Fe7Ni3 in C2/m, +1% uniaxial strain along [001] by r2SCAN → total magnetic moment per atom 2.1 μB/atom; vs lab value: unstrained Fe0.7Ni0.3 (alloy, fcc, Fm-3m): saturation moment per atom 1.16 μB (powder, 5 K, 5 μm single-crystal particles, magnetization curve extrapolation)